Q: What does PBEsol+D3(BJ) give for a (010)-oriented GaAl<sub>2</sub>P<sub>2</sub>As surface [Imm2] (5.9 Å film) (remark: doubtful: it includes the strain energy of another functional's geometry)?
A: The surface energy is 1.31 J/m2.

Q: What does DFT-PBE give for a (11-20)-oriented Si<sub>3</sub>GeSn<sub>2</sub> surface [P3m1] (6.3 Å film, hydrogen-capped)?
A: The electron affinity is 3.37 eV.

Task: estimate the vdW-DF-cx result for a (001)-oriented Al<sub>4</sub>GeO<sub>8</sub> surface [C2/m] (15.1 Å film) (remark: doubtful: it includes the strain energy of another functional's geometry).
Answer: surface energy 2.10 J/m2

Task: estimate the PBE+D3(BJ) result for Mg<sub>3</sub>CdSe<sub>2</sub>Te<sub>2</sub> [Cmm2].
Answer: computed band gap 1.31 eV

Task: estimate the DFT-PBEsol result for neutral Va<sub>P</sub> in Y<sub>2</sub>PF<sub>3</sub> [Cmmm] (24-atom cell, from the pure elements).
Answer: formation energy 3.30 eV

Q: What does DFT-PBE give for a (11-20)-oriented ZnHgTe<sub>2</sub> surface [R3m] (6.6 Å film)?
A: The electron affinity is 3.72 eV.

Task: estimate the DFT-PBEsol result for a (100)-oriented CoReB surface [Pnma] (8.3 Å film).
Answer: surface energy 3.81 J/m2

Q: What does DFT-PBEsol give for MgZnSe2 [P3m1]?
A: The static dielectric constant is 8.8.

Task: estimate the SevenNet-l3i5 (machine-learned potential) result for a neutral V-on-Mo antisite in VMoCo2Si2 [P-4m2] (24-atom cell, from the pure elements).
Answer: formation energy -0.30 eV

Task: estimate the DFT-PBEsol result for a (11-20)-oriented CdMgS<sub>2</sub> surface [P3m1] (4.1 Å film).
Answer: computed band gap 3.10 eV

Task: estimate the rev-vdW-DF2 result for a two-dimensional (2D) nanosheet of NbScSe<sub>4</sub> [P2/m] (1 layer).
Answer: density of states within about 0.2 eV of the Fermi level 0.151 states/eV per atom

Q: What does SevenNet-0 (machine-learned potential) give for Ta<sub>2</sub>HfSi<sub>6</sub> [C222]?
A: The volume is 15.1 Å³/atom.

Q: What does MACE-MPA-0 (machine-learned potential) give for Bi<sub>3</sub>TlK<sub>2</sub>S<sub>6</sub> [C2/m]?
A: The volume is 28.0 Å³/atom.

Q: What does r2SCAN+rVV10 give for Sb substituting for Hg (site 1 of 2) in CdHg2S3 [P3m1] (1 in 8)?
A: The computed widest gap near the Fermi level is 0.438 eV and the computed gap between filled and empty levels is 0.000 eV.

Q: What does MACE-MPA-0 (machine-learned potential) give for a (110)-oriented MoWSi<sub>4</sub> surface [C2/m] (11.9 Å film)?
A: The surface energy is 2.29 J/m2.

Q: What does MACE-MPA-0 (machine-learned potential) give for the (010) surface of Ge2N2O [Cmc21] (8.8 Å film)?
A: The surface energy is 1.44 J/m2.